Calculated properties

crystalline Mo3Sc on amorphous Al2O3 with 4.5 O/nm² between them was studied in r²SCAN with HSE06 band edges (remark: a learned potential made the glass; doubtful), where its φBp equals 4.417 eV.
Within HSE06 + SOC, the MgSSe (Se fraction 0.4375)/GaAsP (P fraction 0.4375) heterojunction grown on Ge(110) (remark: this method failed a lab check: barrier for electrons) is found to have a conduction band offset (GaAs0.5625P0.4375 relative to MgS0.5625Se0.4375) of -0.307 eV.
Within r2SCAN, Co on β-Ga2O3(100) is found to have an interfacial energy per unit area (γ_int) of 2.50 J/m2.
N in place of Si at the interface of Al(001) on Si(001) (1.69×10¹⁴ per cm²) was studied in HSE06 (remark: another sort of site lies lower; a lone dopant may differ; an idealized interface; the same calculation in r2SCAN failed its lab check), where its electron barrier height equals 0.60 eV and its barrier height for hole injection from the contact equals 0.55 eV.
Cmcm NiB(111) on Pnma Sb2S3(101) was studied in r²SCAN+rVV10 (remark: this method failed a lab check: work of separation), where its work of separation (WoS) equals 0.97 J/m2.
Within r²SCAN+rVV10 with HSE06 band edges, Fd-3m LaMg2(100) on Fm-3m MgO(100) (remark: this method failed a lab check: a barrier's change between two metals on one substrate) is found to have a φBn of 2.31 eV and a φBp of 4.39 eV.
Within r²SCAN+rVV10, ZrTe5(010) [Cmcm]/Mo2GaC(0001) [P6_3/mmc] is found to have a work of separation (WoS) of 1.96 J/m2, a shortest interatomic distance across the interface of 2.60 Å and a Φ(ZrTe5) − Φ(Mo2GaC) of -0.11 eV.
AlAs0.875P0.125/In0.625Al0.375As0.375P0.625 on GaAs(001) was studied in HSE06 + SOC, where its conduction band offset (In0.625Al0.375As0.375P0.625 relative to AlAs0.875P0.125) equals 0.106 eV, its valence band offset (AlAs0.875P0.125 relative to In0.625Al0.375As0.375P0.625) equals -0.242 eV, its computed energy gap of AlAs0.875P0.125 equals 1.974 eV and its computed energy gap of In0.625Al0.375As0.375P0.625 equals 1.838 eV.
Within r²SCAN+rVV10, Ar(111) [Fm-3m]/YI3(0001) [R-3] is found to have a work of separation (WoS) of 0.10 J/m2, a shortest interatomic distance across the interface of 3.99 Å and an interfacial dipole energy of 0.00 eV.
Within HSE06 + SOC, the MgSe/GaAsSb (Sb fraction 0.4375) heterojunction grown on InP(110) (remark: this method failed a lab check: barrier for electrons) is found to have a conduction band offset (GaAs0.5625Sb0.4375 relative to MgSe) of -0.572 eV.
Pd2B(101) [Pnnm]/CuSe2(010) [Pnnm] was studied in r²SCAN+rVV10, where its work of separation (WoS) equals 1.34 J/m2, its shortest interatomic distance across the interface equals 2.09 Å and its Φ(Pd2B) − Φ(CuSe2) equals -0.07 eV.
Within HSE06 + SOC, Si0.03125Ge0.96875/Al0.1875Ga0.8125As0.5P0.375Sb0.125 on GaAs(110) is found to have a valence band offset (Si0.03125Ge0.96875 relative to Al0.1875Ga0.8125As0.5P0.375Sb0.125) of 0.651 eV, a computed energy gap of Si0.03125Ge0.96875 of 0.720 eV and a computed energy gap of Al0.1875Ga0.8125As0.5P0.375Sb0.125 of 1.662 eV.